With DFT-HSE06, we obtain for C39H31NO4S in P1 a computed Eg of 3.27 eV.
Calculations on cubic spinel CdIn2O4 with DFT-HSE06 yield a computed Eg of 2.53 eV.
With DFT-r2SCAN, we obtain for Sr2PdTiO6 in Fm-3m a computed Eg of 1.10 eV.
Calculations on orthorhombic SnV2WO8 in Cmmm with DFT-HSE06 yield a computed Eg of 1.21 eV.
Calculations on Ti3C2P in P63/mmc with DFT-r2SCAN yield a computed Eg of 0.00 eV.
With DFT-HSE06, we obtain for trigonal FrCu3S2 in P-3m1 a computed Eg of 2.65 eV.
Calculations on monoclinic LiSn2BrCl4 in C2/m with DFT-HSE06 yield a computed Eg of 3.42 eV.
Calculations on Cs3AsSe4 in Pnma with DFT-HSE06 yield a computed Eg of 2.46 eV.